First-principles data

Compound	Symmetry	Functional	Result
Al9Mn2La	P6/mmm, No. 191	DFT (r2SCAN)	Im ε_inter at ħω = 0.5 eV 45; Im ε_inter at ħω = 0.75 eV 35; Im ε_inter at ħω = 1 eV 30; Im ε_inter at ħω = 1.25 eV 32; Im ε_inter at ħω = 1.5 eV 31; Im ε_inter at ħω = 2 eV 31
Cu12Ge3Si	P4/mmm, No. 123	DFT (r2SCAN)	Im ε_inter at ħω = 3 eV 8.4; Im ε_inter at ħω = 5 eV 7.5
In3Sr2Ge	Cm, No. 8	DFT (r2SCAN)	Im ε_inter at ħω = 3 eV 16; Im ε_inter at ħω = 5 eV 4.4
Ni4LuAs2	P4_2/mnm, No. 136	DFT (r2SCAN)	Im ε_inter at ħω = 0.5 eV 103; Im ε_inter at ħω = 0.75 eV 59; Im ε_inter at ħω = 1 eV 28; Im ε_inter at ħω = 1.25 eV 25; Im ε_inter at ħω = 1.5 eV 19; Im ε_inter at ħω = 2 eV 14
La3Rh2B2N3	I4/mmm	DFT (r2SCAN)	Im ε_inter at ħω = 0.5 eV 4.5; Im ε_inter at ħω = 0.75 eV 2.8; Im ε_inter at ħω = 1 eV 2.4; Im ε_inter at ħω = 1.25 eV 4.0; Im ε_inter at ħω = 1.5 eV 5.0; Im ε_inter at ħω = 2 eV 9.0
LaLiGe2	Pnma, No. 62	DFT (r2SCAN)	Im ε_inter at ħω = 0.5 eV 17; Im ε_inter at ħω = 0.75 eV 20; Im ε_inter at ħω = 1 eV 18; Im ε_inter at ħω = 1.25 eV 17; Im ε_inter at ħω = 1.5 eV 16; Im ε_inter at ħω = 2 eV 16
Pt5MgTe	P4/mmm, No. 123	DFT (r2SCAN)	Im ε_inter at ħω = 0.5 eV 51; Im ε_inter at ħω = 0.75 eV 58; Im ε_inter at ħω = 1 eV 53; Im ε_inter at ħω = 1.25 eV 77; Im ε_inter at ħω = 1.5 eV 66; Im ε_inter at ħω = 2 eV 33
InGeTe3	P2_1/m, No. 11	r2SCAN+rVV10	Im ε_inter at ħω = 0.5 eV 19; Im ε_inter at ħω = 0.75 eV 15; Im ε_inter at ħω = 1 eV 15; Im ε_inter at ħω = 1.25 eV 15; Im ε_inter at ħω = 1.5 eV 12; Im ε_inter at ħω = 2 eV 15
beta-FeB	-	DFT (r2SCAN)	Im ε_inter at ħω = 0.5 eV 57; Im ε_inter at ħω = 0.75 eV 47; Im ε_inter at ħω = 1 eV 41; Im ε_inter at ħω = 1.25 eV 37; Im ε_inter at ħω = 1.5 eV 27; Im ε_inter at ħω = 2 eV 22
Mg2AgBi	P4/mmm	DFT (r2SCAN)	Im ε_inter at ħω = 0.5 eV 95; Im ε_inter at ħω = 0.75 eV 86; Im ε_inter at ħω = 1 eV 36; Im ε_inter at ħω = 1.25 eV 19; Im ε_inter at ħω = 1.5 eV 20; Im ε_inter at ħω = 2 eV 16
AlZrSc2	I4/mmm, No. 139	DFT (r2SCAN)	Im ε_inter at ħω = 3 eV 13; Im ε_inter at ħω = 5 eV 5.4
IrZr2Ge	P2_1/m, No. 11	DFT (r2SCAN)	Im ε_inter at ħω = 0.5 eV 55; Im ε_inter at ħω = 0.75 eV 30; Im ε_inter at ħω = 1 eV 29; Im ε_inter at ħω = 1.25 eV 24; Im ε_inter at ħω = 1.5 eV 23; Im ε_inter at ħω = 2 eV 18